monoclinic Zr₃Ba₂O₈ (space group C2/m)
functional: DFT (r2SCAN)
rms displacement at 298 K (O, a): 0.092 Å
rms displacement at 298 K (O, b): 0.090 Å
rms displacement at 298 K (O, c): 0.088 Å

tetragonal bismuth copper oxysulfide (space group P4/nmm)
functional: DFT (r2SCAN)
rms displacement at 298 K (Bi, c): 0.093 Å
rms displacement at 298 K (Bi, perpendicular to c): 0.095 Å
rms displacement at 298 K (Cu, c): 0.143 Å
rms displacement at 298 K (Cu, perpendicular to c): 0.141 Å
rms displacement at 298 K (O, c): 0.095 Å
rms displacement at 298 K (O, perpendicular to c): 0.083 Å